Formula & System & Functional & Remark & Result \\
\hline
reaction RuCl4* + Zn* → RuCl3* + ZnCl* on the Ru(0001) surface & - & rev-vdW-DF2 & the saddle is only one stage's, and another may be higher; a lower path, on which other bonds change too, may exist; DFT didn't follow the whole path & Ru-Cl distance in the transition state (breaking bond) 5.38 Å; Cl-Zn distance in the transition state (forming bond) 2.13 Å; magnitude of the transition state's imaginary frequency (rigid slab) 27 cm-1; net Bader charge on the adsorbate in the transition state -0.75 e; zero-point correction to the forward barrier -0.02 eV \\
amorphous HfO2 with 6.7 OH per 100 Å² of surface & reaction PH2(tBu) → PH(tBu)* + H* (PH2(tBu) = (tert-butyl)phosphine), cell footprint 1.19 nm², gas pressure set to 10 Pa & transition-state theory on HSE06-D3(BJ)//r²SCAN+rVV10 & r2SCAN+rVV10 missed its lab check on sticking probabilities; from a constrained structure, not a true saddle; one patch of a glass that a learned potential made; with estimated vibrations & log10 of the rate constant of the reaction from the adsorbed state in s⁻¹ (250 °C) -6.4 \\
an O vacancy in a stack of orthorhombic Hf0.5Zr0.5O2 between TiN(111) electrodes with 5.6 more O per nm² & 6.3 Å from the electrode's outer plane at interface 1, in the orthorhombic Hf0.5Zr0.5O2, at a site bonded to 2 Hf + 2 Zr, 6.3×10¹³ per cm² & LAK & one site in one model; the oxide holds a little charge at the Fermi level & charge state at the electrode's Fermi level -2 e \\
Y vacancy on Al-terminated D019 Al3Y(10-11) & unreconstructed, termination with the lowest surface energy & r2SCAN meta-GGA & not checked against measurements; its lowest form is Al vacancy plus Al on Y's site; a lower path may exist; may not be converged with the cell's size; this ideal face wouldn't be stable in equilibrium; an unusually large prefactor, for which the harmonic approximation is untested & Vineyard attempt frequency (along [010]) 11000 THz \\
β-gallium oxide & Va_Ga-Ge_Ga associate, in the lowest-energy configuration along its migration path & DFT (PBEsol) & not checked against measurements & relaxation volume (charge -2, Fermi level at the valence band top) 0.7 Å³; relaxation volume (charge -2, Fermi level at the conduction band bottom) -13.9 Å³ \\
the aqueous cleavage of the P-O bond of PH(O)(OCH2CH3)-OCH2CH3 by acid hydrolysis with H3O⁺ & 3 further explicit waters, etchant at 1 mol/L, associative path & LC-ωPBE-D3(BJ)/SMD//B3LYP-D4 & this method missed its lab check; a structure keeps a stray imaginary mode; probably too high, as the hydronium must stay beside the bond & Gibbs energy of the product complex relative to the separated reactants (25 °C) 15.2 kJ/mol \\
the gas-phase dissociative electron attachment e⁻ + BH2(NHMe) → BH2⁻ + NHMe & - & B2GP-PLYP-D3(BJ)//ωB97X-D3(BJ) & not checked against measurements; a ground state's spin is unsure & thermochemical threshold energy at 0 K 5.65 eV \\
a-InGaZnO4 (cooling rate 270 K/ps) & Zn atom (bonded to 5 O; 3.17 Å from the defect) at an O vacancy (charge +2; the missing O was bonded to 1 In, 1 Ga and 2 Zn; nearest metals In at 2.4 Å, Zn at 2.4 Å, Ga at 2.6 Å, Zn at 3.0 Å and Zn at 3.2 Å) & r2SCAN meta-GGA & not checked against measurements; a learned potential made the glass; without the cell's charged background, about 0.2 eV higher per unit of positive charge; with the core hole its sign may differ & initial-state Zn 1s binding-energy shift (relative to its element's mean in the defect-free film) -0.37 eV; initial-state Zn 1s binding-energy shift (relative to the same atom without the defect) -0.05 eV \\
reaction Zn(CF3)2(g) + e⁻ → Zn(CF3)⁻(g) + CF3(g) & - & ωB97M-V//ωB97X-D3(BJ) & not checked against measurements & thermochemical threshold energy at 0 K 1.32 eV \\
dicobalt hexacarbonyl tert-butylacetylene adsorbed on bare AlN(10-10) & molecular adsorbate, areal density 0.59 nm⁻² & r²SCAN+rVV10 & at best metastable, as a reacted form is lower in r2SCAN+rVV10 & shortest bond from adsorbate Co to surface Al 2.62 Å; shortest bond from adsorbate O to surface Al 1.97 Å; shortest bond from adsorbate C to surface N 1.38 Å; largest change in Co-C bond length on adsorption 0.168 Å; largest change in Co-Co bond length on adsorption 0.157 Å; largest change in C-O bond length on adsorption 0.127 Å \\
gas-phase reaction Ti(N(CH3)2)3Cp → Ti(CH3NCH2)(N(CH3)2)Cp + HN(CH3)2 & - & transition-state theory on ωB97M(2)//PBE0-D3(BJ) with Lindemann falloff & the same calculation in ωB97M-V missed its lab check on main-group rates; the saddle lies below the separated products & log10 of the rate constant in s⁻¹ (300 °C, in 100 Pa of N2) 1.2 \\
(CH3)3CNH2 adsorbed on Cu(111) & - & rev-vdW-DF2 & - & zero-point energy change on adsorption 0.04 eV; net Bader charge on the adsorbate 0.08 e; work function change on adsorption (one adsorbate per 0.9 nm²) -1.25 eV; highest harmonic wavenumber of the adsorbate 3358 cm-1 \\
SiF4 adsorbed on bare Ge(100), with buckled dimers (p(2×2)) & coverage 0.78 per nm², intact & RPBE-D3//r²SCAN+rVV10 & the same calculation in r2SCAN+rVV10 missed its lab check & adsorption energy (negative if bound) -0.25 eV \\
F at the Ir(111)/TiN(111) coincidence interface with Ti-terminated TiN & area per solute 1.02 nm², supercell with 16:13 surface cells, rotation angle 13.9°, in-plane strains in TiN of 0.8% and 0.8% & RPBE & not checked against measurements; an idealized interface, with no sites tried inside the TiN & segregation energy from a substitutional site in bulk Ir (negative if bound) (most stable site) -2.64 eV \\
gallium phosphide (GaP) & point defect Mo_i, chemical potentials referenced to the elemental phases & HSE06 hybrid DFT & a lower state may be missing; a hybrid suits this metal reservoir poorly; not checked against measurements & formation energy with Fermi level in mid gap 3.56 eV; most stable charge with Fermi level in mid gap 0.00 e; formation energy with Fermi level at valence band top (charge +2) 2.10 eV; formation energy with Fermi level at valence band top (charge +1) 2.55 eV; formation energy with Fermi level at valence band top (charge 0) 3.56 eV \\
one extra H2O molecule (intact or dissociated into two OH groups) in amorphous In-Ga-Zn-O (In:Ga:Zn = 1:1:2) & at a site beside a void where it rests at charge 0 as two hydroxyls, with O bonded to Ga at 1.91 Å, In at 2.13 Å, and O bonded to Zn at 1.98 Å, In at 2.21 Å & r2SCAN meta-GGA & a learned potential made the glass; not checked against measurements, and a related check on crystals missed; one site in one model; includes a lasting rearrangement of the glass & energy as two hydroxyls less that as the whole molecule -0.25 eV \\